formula	space group	case	theory	remark	result
WC	P-6m2	Ar trapped at a vacancy of C, Ar next to 6 W and 8 C	DFT (r2SCAN)	-	lowest of the three local vibrational mode energies of Ar (host atoms fixed) 44 meV; second-lowest of the three local vibrational mode energies of Ar (host atoms fixed) 44 meV; highest vibrational mode energy ħω of Ar (host atoms fixed) 49 meV
amorphous Ga-Zn oxide (Ga:Zn = 5:1)	-	Ga atom (bonded to 4 O; 2.99 Å from the defect) at interstitial H (charge +1; as a hydroxyl; nearest metals Ga at 2.3 Å, Ga at 2.4 Å, Ga at 2.7 Å, Ga at 2.9 Å and Ga at 3.0 Å)	HSE06 on r2SCAN geometries	such values missed their lab check; a learned potential made the glass	⁷¹Ga quadrupole coupling constant (C_Q) -11.9 MHz